PBEsol+D3(BJ) run on In4Ga2AsSb5 (P3m1), Hg_In defect (site 2 of 4), 1/12 substitution (remark: doubtful: it includes the strain energy of another functional's geometry) finished: substitution energy = 0.52 eV
DFT (PBEsol) run on Cu2InGaTe4 (I-42m), Cd_In defect, 1/4 substitution finished: substitution energy = 0.07 eV
SevenNet-l3i5 (machine-learned potential) run on silver(I) carbonate (Ag2CO3) (P-6), Al_C defect (site 1 of 3), 1/6 substitution finished: substitution energy = -1.60 eV
DFT (PBEsol) run on Mo2SSe2Te, Cl_S defect in a sheet, 1/6 substitution (remark: doubtful: the cell isn't fully relaxed) finished: substitution energy = 1.29 eV
DFT (PBEsol) run on CuCd6InO8 (P-42m), Zn substituting for Cd (site 3 of 3), 1 in 12 finished: substitution energy = -0.84 eV
PET-OMat-S (machine-learned potential) run on Ti2MnIr2NiAl2 (P-4m2), Au_Ir defect (site 1 of 2), 1/8 substitution finished: substitution energy = 1.79 eV
DFT (PBEsol) run on Mg3Sc2Au2Zn (P-4m2), Hg_Zn defect, 1/4 substitution finished: substitution energy = -0.26 eV
DFT (LDA) run on ZnInAlTe4 (I-4), Tl_In defect, 1/8 substitution (remark: doubtful: it includes the strain energy of another functional's geometry) finished: substitution energy = 0.68 eV
DFT (r2SCAN) run on RaB2SnO6 (R-3), N_O defect, 1/18 substitution (remark: doubtful: the cell isn't fully relaxed) finished: substitution energy = 4.80 eV
BLYP run on CoPtSe4, Ga_Co defect in a sheet, 1/6 substitution (remark: doubtful: it includes the strain energy of another functional's geometry) finished: substitution energy = -0.56 eV
r2SCAN+rVV10 run on Ti2AlC MAX phase, Zn_Ti defect, 1/16 substitution finished: substitution energy = 3.28 eV
DFT (PBEsol) run on CuCo2Ge2 (P2/c), Al_Ge defect (9-fold site), 1/12 substitution (remark: doubtful: it relaxed to a cell whose proportions differ from the given one's by over 8%) finished: substitution energy = -0.38 eV
hybrid DFT (HSE06) run on InAlN2 (Cm), Si substituting for Al (site 2 of 3), 1 in 8 finished: substitution energy = 2.02 eV
r2SCAN+rVV10 run on ScIn2Al2N5 (Imm2), Pb_Al defect, 1/10 substitution finished: substitution energy = 5.39 eV
hybrid DFT (HSE06) run on CuH3NCl (I213), S_Cl defect, 1/8 substitution finished: substitution energy = 2.36 eV
rMS-RPBEl run on Cd8Se3Te5 (Cm), Hg substituting for Cd (site 5 of 5), 1 in 16 (remark: doubtful: it includes the strain energy of another functional's geometry) finished: substitution energy = 0.58 eV
HSE06+D3(BJ) run on HfZr2SnSe8 (P-3m1), Pb_Sn defect, 1/4 substitution (remark: doubtful: it includes the strain energy of another functional's geometry) finished: substitution energy = 1.33 eV
r2SCAN+SOC run on NiAu5In4 (P-1), Ag substituting for In (next to 4 Au and 2 Ni), 1 in 12 (remark: doubtful: it includes the strain energy of another functional's geometry) finished: substitution energy = 0.96 eV
BEEF-vdW run on Zr3Ta4C7 (Cm), Hf_Zr defect (site 2 of 3), 1/9 substitution (remark: doubtful: it includes the strain energy of another functional's geometry) finished: substitution energy = -0.19 eV
DFT (PBEsol) run on YMn2Al2C (P4/mmm), Ge substituting for C, 1 in 4 finished: substitution energy = 0.30 eV
PET-OMat-S (machine-learned potential) run on ScCu5 (F-43m), Lu_Sc defect, 1/4 substitution finished: substitution energy = -0.22 eV
vdW-DF-cx run on Mg3HgSe4 (Pmn21), Zn_Hg defect, 1/4 substitution (remark: doubtful: it includes the strain energy of another functional's geometry) finished: substitution energy = -0.66 eV
DFT (PBEsol) run on NbPtSi (Pnma), Ta_Nb defect, 1/8 substitution finished: substitution energy = 0.29 eV
PET-OMat-S (machine-learned potential) run on NaHgPO4 (Cmcm), Ge substituting for P, 1 in 4 finished: substitution energy = 4.72 eV
SCAN+rVV10 run on Sr2ZnTe2F2 (P-4m2), O_F defect (site 2 of 2), 1/8 substitution (remark: doubtful: it includes the strain energy of another functional's geometry) finished: substitution energy = 2.38 eV
PET-OMat-S (machine-learned potential) run on KCu3Se2 (C2/m), Mg substituting for Cu (9-fold site), 1 in 18 finished: substitution energy = -1.16 eV
rMS-RPBEl run on A15 Mo3Pt, Nb_Mo defect, 1/24 substitution (remark: doubtful: it includes the strain energy of another functional's geometry) finished: substitution energy = -0.53 eV
r2SCAN+rVV10 run on Na2AuSn3 (P63/mmc), In substituting for Na (6-fold site), 1 in 8 finished: substitution energy = 1.20 eV
r2SCAN+SOC run on Ca6IrAg5 (C2/m), Cd_Ag defect (next to 8 Ca), 1/15 substitution (remark: doubtful: it includes the strain energy of another functional's geometry) finished: substitution energy = 0.05 eV
DFT (LDA) run on RbYIn2Cl6 (R3), S substituting for Cl (site 2 of 2), 1 in 24 (remark: doubtful: it includes the strain energy of another functional's geometry) finished: substitution energy = 2.07 eV
PBEsol+D3(BJ) run on BaCa2MgSi2O8 (P-3), Ag_Ca defect, 1/6 substitution (remark: doubtful: it includes the strain energy of another functional's geometry) finished: substitution energy = 8.01 eV
PET-OMAD-S (machine-learned potential) run on HfSnTe4 (Cmc21), Bi_Te defect (site 4 of 4), 1/24 substitution (remark: doubtful: it includes the strain energy of another functional's geometry) finished: substitution energy = 0.77 eV